Relaxed structures from a DFT study of the reaction N-H* + Hf(NMe2)4 → N-Hf(NMe2)3* + HNMe2 (first ligand exchange) on θ-TaN(0001), with a full layer of NH in the places of the next N

They can include metastable forms and reference structures, such as a clean host or a free molecule. Learned potentials proposed many of the starting structures, and made any amorphous part.

A slab (C8H36HfN52Ta48, net moment 0.4 μB), relaxed in r2SCAN+rVV10 with the first 36 atoms held:
145
Lattice="10.1499 0 0 -5.0749 8.79 0 0 0 30" pbc="T T F"
Ta 0 0 6
Ta 5.075 0 6
Ta 2.537 1.465 6
Ta 7.612 1.465 6
Ta 0 2.93 6
Ta 5.075 2.93 6
Ta -2.537 4.395 6
Ta 2.537 4.395 6
Ta 0 5.86 6
Ta 5.075 5.86 6
Ta -2.537 7.325 6
Ta 2.537 7.325 6
N 3.383 0 7.44
N 8.458 0 7.44
N 0.846 1.465 7.44
N 5.921 1.465 7.44
N -1.692 2.93 7.44
N 3.383 2.93 7.44
N 0.846 4.395 7.44
N 5.921 4.395 7.44
N -1.692 5.86 7.44
N 3.383 5.86 7.44
N -4.229 7.325 7.44
N 0.846 7.325 7.44
Ta 0 0 8.88
Ta 5.075 0 8.88
Ta 2.537 1.465 8.88
Ta 7.612 1.465 8.88
Ta 0 2.93 8.88
Ta 5.075 2.93 8.88
Ta -2.537 4.395 8.88
Ta 2.537 4.395 8.88
Ta 0 5.86 8.88
Ta 5.075 5.86 8.88
Ta -2.537 7.325 8.88
Ta 2.537 7.325 8.88
N 3.383 0 10.314
N 8.458 0 10.315
N 0.846 1.465 10.314
N 5.92 1.465 10.314
N -1.691 2.93 10.314
N 3.383 2.929 10.315
N 0.845 4.395 10.314
N 5.921 4.395 10.314
N -1.691 5.86 10.315
N 3.384 5.861 10.314
N -4.229 7.325 10.314
N 0.846 7.325 10.314
Ta 0 0 11.77
Ta 5.075 0 11.771
Ta 2.538 1.465 11.77
Ta 7.612 1.465 11.768
Ta 0 2.93 11.77
Ta 5.075 2.93 11.77
Ta -2.537 4.395 11.77
Ta 2.538 4.395 11.767
Ta 0 5.86 11.77
Ta 5.075 5.86 11.771
Ta -2.537 7.325 11.769
Ta 2.537 7.325 11.77
N 3.388 -0.001 13.176
N 8.458 0 13.171
N 0.844 1.469 13.177
N 5.918 1.462 13.174
N -1.687 2.93 13.173
N 3.383 2.929 13.171
N 0.842 4.391 13.173
N 5.918 4.399 13.177
N -1.692 5.859 13.173
N 3.389 5.862 13.173
N 0.843 7.328 13.177
N 5.919 7.321 13.175
Ta 5.074 0.001 14.643
Ta 10.135 0 14.638
Ta 2.545 1.477 14.644
Ta 7.618 1.453 14.626
Ta 0 2.93 14.644
Ta 5.06 2.931 14.64
Ta -2.53 4.407 14.64
Ta 2.545 4.384 14.62
Ta -0.016 5.86 14.642
Ta 5.075 5.862 14.647
Ta -2.53 7.311 14.631
Ta 2.544 7.339 14.64
N 8.455 0.007 15.867
N 0.851 1.454 15.876
N 5.932 1.475 15.868
N 3.379 2.94 15.863
N 8.443 2.923 15.867
N 0.862 4.404 15.861
N 5.925 4.386 15.875
N -1.695 5.861 15.87
N 3.365 5.854 15.862
N -4.217 7.342 15.866
N 0.851 7.315 15.875
N -1.705 8.785 15.867
H 8.442 0.051 16.877
H 0.856 1.416 16.888
H 5.983 1.487 16.878
H 8.404 2.884 16.877
H 3.348 2.985 16.871
H 0.913 4.42 16.87
H 5.941 4.373 16.887
H 3.321 5.824 16.871
H -1.752 5.868 16.882
H 0.848 7.299 16.887
H -4.165 7.411 16.876
H -1.714 8.723 16.879
H 4.251 1.637 18.097
H -0.694 4.175 18.14
H 4.047 7.35 18.154
H 5.019 5.925 18.483
H 2.588 1.525 18.67
H 7.091 3.722 18.72
H 0.07 5.652 18.718
H 0.805 8.617 18.745
C 4.642 6.849 18.931
C 3.629 1.362 18.96
C -0.62 4.853 19.002
H -0.277 0.776 19.062
N -1.228 8.775 19.343
N -1.916 5.391 19.357
N -4.419 7.687 19.379
C 7.284 4.327 19.621
C 0.17 8.521 19.64
H 3.875 2.054 19.783
H -0.171 4.287 19.834
H 3.958 6.587 19.755
C 0.168 0.172 19.87
H 6.317 4.729 19.949
Hf -2.483 7.279 19.886
H 0.31 7.508 20.038
H 0.982 0.766 20.306
H 5.63 0.428 20.4
H 7.64 3.644 20.408
H 9.555 0.047 20.653
N -2.384 7.39 21.925
H 3.483 0.539 22.043
H 6.969 5.46 22.193
C -1.951 8.532 22.698
C -2.844 6.319 22.781
H 2.308 0.154 23.314
H -3.686 6.634 23.416
H -1.133 8.27 23.387
H -2.048 5.961 23.452

A slab (C8H36HfN52Ta48, net moment 0.9 μB), relaxed in r2SCAN+rVV10 with the first 36 atoms held:
145
Lattice="10.1499 0 0 -5.0749 8.79 0 0 0 30" pbc="T T F"
Ta 0 0 6
Ta 5.075 0 6
Ta 2.537 1.465 6
Ta 7.612 1.465 6
Ta 0 2.93 6
Ta 5.075 2.93 6
Ta -2.537 4.395 6
Ta 2.537 4.395 6
Ta 0 5.86 6
Ta 5.075 5.86 6
Ta -2.537 7.325 6
Ta 2.537 7.325 6
N 3.383 0 7.44
N 8.458 0 7.44
N 0.846 1.465 7.44
N 5.921 1.465 7.44
N -1.692 2.93 7.44
N 3.383 2.93 7.44
N 0.846 4.395 7.44
N 5.921 4.395 7.44
N -1.692 5.86 7.44
N 3.383 5.86 7.44
N -4.229 7.325 7.44
N 0.846 7.325 7.44
Ta 0 0 8.88
Ta 5.075 0 8.88
Ta 2.537 1.465 8.88
Ta 7.612 1.465 8.88
Ta 0 2.93 8.88
Ta 5.075 2.93 8.88
Ta -2.537 4.395 8.88
Ta 2.537 4.395 8.88
Ta 0 5.86 8.88
Ta 5.075 5.86 8.88
Ta -2.537 7.325 8.88
Ta 2.537 7.325 8.88
N 3.384 0 10.315
N 8.459 0 10.313
N 0.846 1.465 10.314
N 5.92 1.465 10.313
N -1.692 2.93 10.314
N 3.383 2.93 10.314
N 0.845 4.395 10.314
N 5.921 4.395 10.314
N -1.692 5.86 10.315
N 3.384 5.86 10.314
N -4.229 7.325 10.315
N 0.846 7.324 10.314
Ta 0.001 0 11.771
Ta 5.077 -0.001 11.771
Ta 2.539 1.464 11.768
Ta 7.611 1.463 11.769
Ta -0.001 2.93 11.768
Ta 5.075 2.93 11.77
Ta -2.538 4.395 11.77
Ta 2.538 4.396 11.768
Ta -0.001 5.86 11.771
Ta 5.075 5.861 11.77
Ta -2.537 7.326 11.771
Ta 2.537 7.327 11.769
N 3.382 0 13.173
N 8.462 0 13.175
N 0.844 1.462 13.174
N 5.918 1.465 13.175
N -1.692 2.93 13.171
N 3.389 2.932 13.173
N 0.842 4.399 13.174
N 5.917 4.394 13.176
N -1.689 5.858 13.177
N 3.385 5.859 13.171
N -4.229 7.33 13.178
N 0.846 7.322 13.177
Ta 0.004 0 14.648
Ta 2.549 1.454 14.63
Ta 7.608 1.46 14.632
Ta -0.018 2.93 14.634
Ta 5.075 2.931 14.643
Ta 2.544 4.408 14.629
Ta 7.616 4.378 14.637
Ta -0.006 5.86 14.646
Ta 5.059 5.867 14.64
Ta -2.525 7.339 14.641
Ta 2.54 7.33 14.636
Ta 0.004 8.787 14.642
N 3.382 0.008 15.867
N 8.458 0.004 15.874
N 0.861 1.488 15.863
N 5.919 1.466 15.876
N 3.366 2.934 15.867
N 8.455 2.922 15.861
N 0.858 4.381 15.865
N 5.924 4.412 15.871
N -1.713 5.852 15.875
N 3.376 5.856 15.864
N -4.215 7.312 15.876
N 0.852 7.319 15.874
H 3.321 0.047 16.875
H 8.426 0.015 16.886
H 0.903 1.543 16.872
H 5.921 1.461 16.889
H 3.341 2.932 16.88
H 8.466 2.9 16.871
H 0.902 4.368 16.875
H 5.938 4.462 16.882
H -1.787 5.794 16.885
H 3.371 5.793 16.872
H -4.162 7.278 16.889
H 0.89 7.309 16.884
H 0.125 0.367 18.236
H -0.639 3.936 18.207
H 4.118 7.026 18.243
H 7.045 3.236 18.336
H -0.902 7.443 18.263
H 4.604 0.306 18.718
H 0.613 7.75 19.123
C -0.447 8.049 19.062
C 0.575 0.145 19.215
C -0.771 4.334 19.224
C 4.555 6.823 19.233
H 1.536 0.664 19.276
H -0.079 5.174 19.338
H 4.673 5.738 19.323
C 7.086 3.65 19.355
N -4.328 7.508 19.395
N -2.136 4.756 19.468
H 6.07 3.962 19.619
H -0.461 3.545 19.928
H -0.092 0.576 19.981
H 7.358 2.825 20.034
H 3.819 7.142 19.99
Hf -2.698 6.578 20.217
N -1.136 7.866 20.321
H 4.504 0.923 21.175
C -0.544 8.634 21.39
H 0.511 8.363 21.547
N -3.296 6.197 22.118
H 5.483 7.784 22.21
H -1.082 8.46 22.323
H -2.073 4.506 22.353
C 5.859 6.969 22.833
C -2.808 5.088 22.914
H 5 6.347 23.129
H 6.526 4.41 23.207
H -2.328 5.436 23.841
H -3.879 7.408 23.753

A slab (C8H36HfN52Ta48), relaxed in r2SCAN+rVV10 with the first 36 atoms held:
145
Lattice="10.1499 0 0 -5.0749 8.79 0 0 0 30" pbc="T T F"
Ta 0 0 6
Ta 5.075 0 6
Ta 2.537 1.465 6
Ta 7.612 1.465 6
Ta 0 2.93 6
Ta 5.075 2.93 6
Ta -2.537 4.395 6
Ta 2.537 4.395 6
Ta 0 5.86 6
Ta 5.075 5.86 6
Ta -2.537 7.325 6
Ta 2.537 7.325 6
N 3.383 0 7.44
N 8.458 0 7.44
N 0.846 1.465 7.44
N 5.921 1.465 7.44
N -1.692 2.93 7.44
N 3.383 2.93 7.44
N 0.846 4.395 7.44
N 5.921 4.395 7.44
N -1.692 5.86 7.44
N 3.383 5.86 7.44
N -4.229 7.325 7.44
N 0.846 7.325 7.44
Ta 0 0 8.88
Ta 5.075 0 8.88
Ta 2.537 1.465 8.88
Ta 7.612 1.465 8.88
Ta 0 2.93 8.88
Ta 5.075 2.93 8.88
Ta -2.537 4.395 8.88
Ta 2.537 4.395 8.88
Ta 0 5.86 8.88
Ta 5.075 5.86 8.88
Ta -2.537 7.325 8.88
Ta 2.537 7.325 8.88
N 3.383 0 10.314
N 8.458 0 10.314
N 0.846 1.465 10.315
N 5.921 1.465 10.313
N -1.692 2.93 10.314
N 3.383 2.93 10.313
N 0.845 4.395 10.314
N 5.921 4.395 10.315
N -1.692 5.86 10.315
N 3.383 5.86 10.314
N -4.228 7.325 10.314
N 0.846 7.325 10.315
Ta 0 0 11.77
Ta 5.075 -0.001 11.768
Ta 2.537 1.464 11.769
Ta 7.612 1.464 11.77
Ta -0.001 2.93 11.77
Ta 5.075 2.93 11.767
Ta -2.537 4.395 11.77
Ta 2.537 4.395 11.769
Ta 0 5.86 11.77
Ta 5.075 5.861 11.768
Ta -2.537 7.325 11.773
Ta 2.538 7.325 11.771
N 8.457 0.002 13.176
N 0.846 1.467 13.173
N 5.925 1.465 13.172
N 3.379 2.934 13.172
N 8.455 2.926 13.176
N 0.849 4.395 13.174
N 5.921 4.395 13.17
N -1.694 5.864 13.178
N 3.38 5.857 13.174
N -4.223 7.326 13.177
N 0.847 7.324 13.173
N -1.693 8.785 13.176
Ta 0.009 0.012 14.636
Ta 2.522 1.465 14.637
Ta 7.611 1.463 14.638
Ta 0.006 2.919 14.638
Ta 5.079 2.943 14.629
Ta 2.535 4.395 14.637
Ta 7.597 4.396 14.642
Ta 0.007 5.873 14.635
Ta 5.083 5.85 14.629
Ta 2.525 7.325 14.646
Ta 0.01 8.775 14.633
Ta -2.535 7.325 14.653
N 3.398 0.018 15.868
N 0.844 1.465 15.872
N 5.901 1.471 15.858
N -1.688 2.934 15.866
N 3.39 2.92 15.867
N 0.834 4.396 15.867
N 5.911 4.394 15.864
N -1.681 5.846 15.878
N 3.394 5.863 15.865
N 0.844 7.325 15.872
N 5.903 7.322 15.87
N 3.393 8.782 15.872
H 3.452 0.074 16.875
H 0.845 1.462 16.884
H 5.849 1.493 16.867
H -1.673 2.907 16.876
H 3.4 2.908 16.88
H 0.818 4.426 16.879
H 5.872 4.403 16.873
H -1.618 5.779 16.889
H 3.415 5.839 16.876
H 0.787 7.323 16.885
H 5.842 7.306 16.879
H 3.428 8.78 16.884
H 7.439 4.018 18.145
H 2.669 7.1 18.233
H -2.531 7.531 18.24
H 6.727 0.478 18.301
H -0.269 3.276 18.359
H 2.154 0.401 18.71
H -4.019 7.864 19.139
C -2.955 8.143 19.051
C 6.228 0.221 19.248
C 7.541 4.417 19.164
C 2.205 6.877 19.206
H 5.274 0.756 19.288
H 6.858 5.268 19.251
H 2.062 5.792 19.255
C -0.334 3.699 19.374
N 0.948 7.582 19.36
N -1.247 4.82 19.451
H 0.679 3.996 19.669
H 7.196 3.636 19.859
H -0.642 2.883 20.048
H 2.928 7.155 19.991
H 6.868 0.609 20.059
Hf -0.685 6.649 20.181
N -2.239 7.945 20.293
H 2.303 1.002 21.166
C -2.796 8.713 21.38
H -3.847 8.446 21.569
N -0.09 6.282 22.085
H 1.211 7.929 22.168
H -1.244 4.546 22.33
H -2.233 8.534 22.298
C 0.862 7.107 22.799
C -0.541 5.166 22.891
H 1.743 6.528 23.115
H 0.299 4.526 23.203
H 0.42 7.543 23.707
H -1.045 5.506 23.808

A slab (C8H36HfN52Ta48, net moment 0.7 μB), relaxed in r2SCAN+rVV10 with the first 36 atoms held:
145
Lattice="10.1499 0 0 -5.0749 8.79 0 0 0 30" pbc="T T F"
Ta 0 0 6
Ta 5.075 0 6
Ta 2.537 1.465 6
Ta 7.612 1.465 6
Ta 0 2.93 6
Ta 5.075 2.93 6
Ta -2.537 4.395 6
Ta 2.537 4.395 6
Ta 0 5.86 6
Ta 5.075 5.86 6
Ta -2.537 7.325 6
Ta 2.537 7.325 6
N 3.383 0 7.44
N 8.458 0 7.44
N 0.846 1.465 7.44
N 5.921 1.465 7.44
N -1.692 2.93 7.44
N 3.383 2.93 7.44
N 0.846 4.395 7.44
N 5.921 4.395 7.44
N -1.692 5.86 7.44
N 3.383 5.86 7.44
N -4.229 7.325 7.44
N 0.846 7.325 7.44
Ta 0 0 8.88
Ta 5.075 0 8.88
Ta 2.537 1.465 8.88
Ta 7.612 1.465 8.88
Ta 0 2.93 8.88
Ta 5.075 2.93 8.88
Ta -2.537 4.395 8.88
Ta 2.537 4.395 8.88
Ta 0 5.86 8.88
Ta 5.075 5.86 8.88
Ta -2.537 7.325 8.88
Ta 2.537 7.325 8.88
N 3.384 0 10.314
N 8.458 0 10.314
N 0.845 1.465 10.315
N 5.92 1.465 10.314
N -1.692 2.929 10.314
N 3.383 2.93 10.314
N 0.846 4.395 10.314
N 5.92 4.395 10.315
N -1.691 5.86 10.314
N 3.383 5.86 10.314
N -4.229 7.325 10.314
N 0.845 7.325 10.315
Ta 0 0 11.77
Ta 5.075 0 11.77
Ta 2.538 1.465 11.769
Ta 7.612 1.465 11.771
Ta 0 2.93 11.77
Ta 5.075 2.93 11.77
Ta -2.538 4.395 11.768
Ta 2.538 4.395 11.771
Ta 0 5.86 11.77
Ta 5.075 5.86 11.77
Ta -2.538 7.325 11.77
Ta 2.537 7.325 11.766
N 8.457 0.005 13.173
N 0.846 1.465 13.172
N 5.925 1.465 13.177
N 3.382 2.935 13.175
N 8.456 2.926 13.174
N 0.851 4.395 13.177
N 5.921 4.396 13.172
N -1.693 5.864 13.173
N 3.382 5.855 13.173
N -4.225 7.326 13.177
N 0.844 7.325 13.171
N -1.694 8.786 13.175
Ta 0.008 0.014 14.644
Ta 2.524 1.466 14.63
Ta 7.613 1.465 14.644
Ta 0.007 2.917 14.639
Ta 5.083 2.944 14.64
Ta 2.539 4.394 14.645
Ta 7.599 4.395 14.626
Ta 5.083 5.848 14.641
Ta 0.007 5.872 14.64
Ta -2.536 7.325 14.641
Ta 2.522 7.325 14.62
Ta 0.006 8.778 14.644
N 3.385 0.014 15.867
N 0.851 1.468 15.868
N 5.909 1.465 15.875
N -1.689 2.945 15.867
N 3.39 2.914 15.869
N 0.836 4.395 15.874
N 5.929 4.395 15.869
N -1.689 5.844 15.866
N 3.386 5.88 15.861
N 0.855 7.323 15.863
N 5.91 7.324 15.875
N 3.383 8.77 15.861
H 3.326 0.04 16.878
H 0.902 1.518 16.879
H 5.88 1.468 16.887
H 3.412 2.849 16.88
H -1.697 2.996 16.877
H 0.824 4.385 16.887
H 5.985 4.394 16.878
H -1.708 5.799 16.877
H 3.372 5.937 16.87
H 0.893 7.319 16.872
H 5.911 7.328 16.888
H 3.369 8.71 16.869
H 9.121 1.386 18.112
H 4.336 4.593 18.106
H -0.768 7.172 18.159
H -0.012 8.714 18.539
H 10.099 0.01 18.616
H 2.681 4.556 18.702
H 5.905 2.751 18.767
H -0.3 3.7 18.789
C -0.444 0.975 18.947
C 3.719 4.359 18.984
H -3.068 6.7 19.03
C -0.64 7.92 18.954
N 0.63 1.866 19.322
N 3.888 2.982 19.392
N -1.916 8.444 19.388
C 5.279 2.677 19.671
C 0.131 3.185 19.663
H 9.009 0.8 19.785
H 4 5.057 19.788
H -0.092 7.437 19.78
Hf 2.553 1.537 19.898
C -2.785 7.379 19.851
H 5.391 1.657 20.061
H 0.935 3.821 20.055
H -3.716 7.78 20.271
H -0.648 3.136 20.44
H 5.704 3.36 20.423
H -2.31 6.771 20.637
N 2.403 1.607 21.936
H 0.485 0.747 21.956
H 4.268 2.502 22.302
C 1.264 1.072 22.652
C 3.417 2.087 22.848
H 1.536 0.209 23.28
H 0.815 1.826 23.317
H 3.797 1.286 23.502
H 3.028 2.881 23.505

A slab (C6H29HfN51Ta48, net moment 0.1 μB), relaxed in r2SCAN+rVV10 with the first 36 atoms held:
135
Lattice="10.1499 0 0 -5.0749 8.79 0 0 0 30" pbc="T T F"
Ta 0 0 6
Ta 5.075 0 6
Ta 2.537 1.465 6
Ta 7.612 1.465 6
Ta 0 2.93 6
Ta 5.075 2.93 6
Ta -2.537 4.395 6
Ta 2.537 4.395 6
Ta 0 5.86 6
Ta 5.075 5.86 6
Ta -2.537 7.325 6
Ta 2.537 7.325 6
N 3.383 0 7.44
N 8.458 0 7.44
N 0.846 1.465 7.44
N 5.921 1.465 7.44
N -1.692 2.93 7.44
N 3.383 2.93 7.44
N 0.846 4.395 7.44
N 5.921 4.395 7.44
N -1.692 5.86 7.44
N 3.383 5.86 7.44
N -4.229 7.325 7.44
N 0.846 7.325 7.44
Ta 0 0 8.88
Ta 5.075 0 8.88
Ta 2.537 1.465 8.88
Ta 7.612 1.465 8.88
Ta 0 2.93 8.88
Ta 5.075 2.93 8.88
Ta -2.537 4.395 8.88
Ta 2.537 4.395 8.88
Ta 0 5.86 8.88
Ta 5.075 5.86 8.88
Ta -2.537 7.325 8.88
Ta 2.537 7.325 8.88
N 3.383 0.001 10.315
N 8.459 0 10.315
N 0.846 1.465 10.317
N 5.92 1.465 10.315
N -1.691 2.928 10.313
N 3.384 2.929 10.315
N 0.846 4.393 10.312
N 5.919 4.395 10.315
N -1.692 5.861 10.312
N 3.384 5.86 10.313
N -4.23 7.326 10.316
N 0.846 7.326 10.315
Ta -0.001 0.003 11.77
Ta 2.538 1.467 11.77
Ta 7.612 1.466 11.771
Ta -0.002 2.932 11.773
Ta 5.078 2.93 11.769
Ta -2.536 4.394 11.765
Ta 2.538 4.395 11.768
Ta -0.001 5.857 11.763
Ta 5.078 5.862 11.769
Ta -2.538 7.326 11.771
Ta 2.536 7.324 11.766
Ta -0.002 8.788 11.771
N 8.451 0.005 13.174
N 0.842 1.476 13.182
N 5.926 1.461 13.18
N -1.693 2.931 13.179
N 3.386 2.937 13.174
N 0.844 4.391 13.176
N 5.927 4.398 13.171
N -1.692 5.861 13.159
N 3.384 5.854 13.173
N -4.222 7.326 13.18
N 0.838 7.318 13.168
N -1.692 8.78 13.182
Ta -0.012 0.027 14.639
Ta 2.532 1.486 14.633
Ta 7.612 1.464 14.635
Ta 5.09 2.949 14.645
Ta -2.532 4.403 14.639
Ta 2.54 4.394 14.627
Ta 5.09 5.846 14.638
Ta -0.012 5.85 14.637
Ta 2.513 7.322 14.63
Ta 0.01 8.765 14.647
Ta -0.002 2.927 14.665
Ta -2.517 7.29 14.673
N 3.38 0.032 15.866
N 0.874 1.45 15.863
N 5.907 1.471 15.874
N 3.387 2.922 15.866
N 0.825 4.4 15.949
N 5.905 4.396 15.861
N -1.695 5.867 15.877
N 3.385 5.874 15.86
N 0.861 7.33 15.853
N 5.887 7.352 15.852
N 3.384 8.772 15.859
N -1.696 2.978 15.978
H 8.121 2.503 16.819
H 1.337 4.351 16.829
H 3.384 0.048 16.879
H 0.954 1.438 16.869
H 5.853 1.451 16.886
H 3.422 2.884 16.878
H 6.06 4.433 16.867
H 3.412 5.896 16.872
H 0.76 7.132 16.851
H 5.845 7.369 16.86
H 3.35 8.656 16.863
Hf -1.029 4.666 17.543
H -0.727 1.261 17.721
H -3.12 6.891 18.225
H 5.522 5.988 18.484
N 0.192 6.099 18.504
N 7.315 4.849 18.592
H 2.248 6.627 18.592
C -0.503 1.606 18.727
H 1.908 4.88 18.675
H -1.292 7.58 18.657
N -0.454 3.043 18.79
C 6.581 6.076 18.795
H 0.362 8.201 18.763
H 0.449 1.135 19.039
H 5.64 3.621 19.018
C 1.54 5.868 18.974
C -0.295 7.353 19.037
H 7.225 2.849 19.239
H 8.879 1.19 19.407
C 6.682 3.788 19.351
H -3.579 6.373 19.856
H 1.607 5.908 20.073
H -0.353 7.344 20.138
C -0.245 3.417 20.184
H -0.304 4.496 20.321
H 6.628 4.024 20.425
H 0.735 3.076 20.554
H -1.007 2.957 20.834

A slab (C6H29HfN51Ta48, net moment 0.3 μB), relaxed in r2SCAN+rVV10 with the first 36 atoms held:
135
Lattice="10.1499 0 0 -5.0749 8.79 0 0 0 30" pbc="T T F"
Ta 0 0 6
Ta 5.075 0 6
Ta 2.537 1.465 6
Ta 7.612 1.465 6
Ta 0 2.93 6
Ta 5.075 2.93 6
Ta -2.537 4.395 6
Ta 2.537 4.395 6
Ta 0 5.86 6
Ta 5.075 5.86 6
Ta -2.537 7.325 6
Ta 2.537 7.325 6
N 3.383 0 7.44
N 8.458 0 7.44
N 0.846 1.465 7.44
N 5.921 1.465 7.44
N -1.692 2.93 7.44
N 3.383 2.93 7.44
N 0.846 4.395 7.44
N 5.921 4.395 7.44
N -1.692 5.86 7.44
N 3.383 5.86 7.44
N -4.229 7.325 7.44
N 0.846 7.325 7.44
Ta 0 0 8.88
Ta 5.075 0 8.88
Ta 2.537 1.465 8.88
Ta 7.612 1.465 8.88
Ta 0 2.93 8.88
Ta 5.075 2.93 8.88
Ta -2.537 4.395 8.88
Ta 2.537 4.395 8.88
Ta 0 5.86 8.88
Ta 5.075 5.86 8.88
Ta -2.537 7.325 8.88
Ta 2.537 7.325 8.88
N 3.384 0 10.316
N 8.458 -0.001 10.315
N 0.846 1.466 10.313
N 5.921 1.463 10.314
N -1.691 2.929 10.314
N 3.383 2.931 10.314
N 0.846 4.396 10.316
N 5.92 4.395 10.311
N -1.691 5.861 10.314
N 3.383 5.86 10.315
N -4.23 7.325 10.313
N 0.846 7.325 10.316
Ta 0.001 0.001 11.768
Ta 2.537 1.465 11.767
Ta 7.612 1.467 11.767
Ta 0 2.935 11.77
Ta 5.076 2.929 11.766
Ta -2.538 4.395 11.765
Ta 2.538 4.396 11.771
Ta 0 5.86 11.775
Ta 5.079 5.86 11.77
Ta -2.538 7.324 11.769
Ta 2.539 7.324 11.769
Ta -0.002 8.786 11.772
N 8.466 0.002 13.172
N 0.84 1.471 13.175
N 5.916 1.46 13.177
N -1.694 2.937 13.169
N 3.386 2.932 13.172
N 0.84 4.401 13.183
N 5.921 4.392 13.171
N -1.694 5.861 13.165
N 3.398 5.86 13.178
N -4.227 7.323 13.178
N 0.84 7.319 13.183
N -1.692 8.782 13.175
Ta 10.144 0.004 14.625
Ta 2.546 1.479 14.627
Ta 7.621 1.482 14.638
Ta -0.008 2.942 14.644
Ta 5.074 2.924 14.623
Ta -2.535 4.398 14.64
Ta 2.555 4.389 14.644
Ta 5.076 5.854 14.648
Ta 2.568 7.322 14.63
Ta -0.026 8.78 14.647
Ta -0.05 5.86 14.68
Ta -2.53 7.305 14.662
N 3.358 0.035 15.859
N 5.931 1.445 15.863
N 0.855 1.458 15.863
N 3.389 2.932 15.869
N 8.465 2.909 15.853
N 0.871 4.396 15.876
N -1.704 5.861 15.899
N 3.374 5.863 15.865
N -4.209 7.314 15.943
N 0.891 7.331 15.858
N 3.377 8.785 15.856
N 5.936 4.402 15.954
H 5.587 3.909 16.779
H 5.655 7.741 16.823
H 8.419 0.007 16.868
H 3.287 0.056 16.867
H 5.959 1.381 16.873
H 0.856 1.48 16.876
H 3.322 2.924 16.879
H 8.359 3.088 16.855
H 0.871 4.411 16.889
H 3.461 5.885 16.873
H 1.016 7.304 16.861
Hf -3.138 5.767 17.544
H -0.535 7.573 17.692
H 6.111 2.686 18.46
N 7.734 4.03 18.499
H 3.585 7.439 18.487
H 7.69 1.913 18.632
N 5.146 5.993 18.569
H 4.634 3.953 18.739
H -0.557 4.993 18.733
H 3.244 5.045 18.737
C -0.887 7.688 18.712
H 5.231 8.1 18.682
H -0.475 3.221 18.775
C 7.098 2.804 18.915
N -2.192 7.091 18.856
C 4.577 7.263 18.951
H -0.889 8.767 18.96
C -1.082 4.098 19.07
C 4.297 4.938 19.068
H -0.148 7.226 19.392
H 6.958 2.756 20.007
H 4.417 7.335 20.04
H -1.101 4.115 20.171
H 4.265 4.913 20.171
C -2.608 7.217 20.243
H -3.535 6.677 20.426
H -2.753 8.271 20.532
H -1.84 6.808 20.917
